Computed values

amorphous InGaZnO₄ with a low mass density of 5.24 g cm⁻³, O atom (bonded to 2 In and 2 Zn at 1.93 to 2.16 Å), defect-free, melt-quenched sample 2 by HSE06 on r²SCAN geometries (remark: such values missed their lab check; a learned potential made the glass) → ¹⁷O quadrupole coupling constant (C_Q) 2.37 MHz
non-crystalline In–Ga–Zn oxide with [In]:[Ga]:[Zn] = 2:1:1, O atom (bonded to 4 In; 3.65 Å from the defect) at interstitial H (charge +1; as a hydroxyl; nearest metals Zn at 2.5 Å, In at 2.7 Å, In at 2.8 Å, In at 3.2 Å and In at 3.2 Å) by r²SCAN (remark: such values missed their lab check; a learned potential made the glass) → ¹⁷O quadrupole coupling constant (C_Q) 3.30 MHz, EFG asymmetry parameter η 0.81
amorphous Ga2O3, O atom (bonded to 3 Ga at 1.86 to 1.89 Å), defect-free, quenched sample 4 by LAK on r²SCAN geometries (remark: such values missed their lab check; a learned potential made the glass) → ¹⁷O quadrupole coupling constant (C_Q) 5.37 MHz
non-crystalline In–Ga–Zn oxide with [In]:[Ga]:[Zn] = 1:1:2, O atom (bonded to 1 In, 2 Ga and 1 Zn; 2.84 Å from the defect) at interstitial H (charge -1; as H on metal; nearest metals Ga at 1.6 Å, Zn at 1.9 Å, Zn at 2.3 Å, In at 3.0 Å and Zn at 3.2 Å) by HSE06 on r²SCAN geometries (remark: such values missed their lab check; a learned potential made the glass; usually not the lowest form at this charge; includes a lasting rearrangement of the glass) → ¹⁷O quadrupole coupling constant (C_Q) 3.48 MHz
non-crystalline In–Ga–Zn oxide with [In]:[Ga]:[Zn] = 5:1:6, O atom (bonded to 1 In and 3 Zn; 3.01 Å from the defect) at an O vacancy holding one H (charge -1; as H on metal; the missing O was bonded to 1 In, 1 Ga and 1 Zn; nearest metals Ga at 1.6 Å, In at 2.2 Å, Zn at 2.9 Å, In at 3.3 Å and In at 3.5 Å) by LAK on r²SCAN geometries (remark: such values missed their lab check; a learned potential made the glass; it may ionize in a larger cell; metals trap two of the electrons, and in HSE06 such forms are almost never as stable as charge +1) → ¹⁷O quadrupole coupling constant (C_Q) 1.47 MHz
non-crystalline In–Ga–Zn oxide with [In]:[Ga]:[Zn] = 1:3:2, O atom (bonded to 3 Ga; 3.62 Å from the defect) at interstitial H (charge +1; as a hydroxyl; nearest metals Ga at 2.3 Å, Zn at 2.4 Å, Zn at 2.7 Å, Zn at 2.7 Å and Ga at 3.2 Å) by r²SCAN (remark: such values missed their lab check; a learned potential made the glass; the sign means little, as η is near 1) → ¹⁷O quadrupole coupling constant (C_Q) -3.48 MHz, EFG asymmetry parameter η 0.94
a-Ga-Zn-O (cation ratio Ga:Zn = 2:1), O atom (bonded to 2 Ga and 1 Zn; 3.68 Å from the defect) at an O vacancy holding one H (charge +1; as H on metal; the missing O was bonded to 2 Ga and 1 Zn; nearest metals Ga at 1.8 Å, Zn at 2.0 Å, Ga at 2.5 Å, Zn at 3.1 Å and Ga at 3.3 Å) by LAK on r²SCAN geometries (remark: such values missed their lab check; a learned potential made the glass) → ¹⁷O quadrupole coupling constant (C_Q) 4.66 MHz